First-principles data

Formula; Space group; Functional; Remark; ΔHf [eV per atom]
As4 Ga2 In3 Sb1; Imm2, orthorhombic; PBE+D3(BJ); doubtful: it includes the strain energy of another functional's geometry; -0.16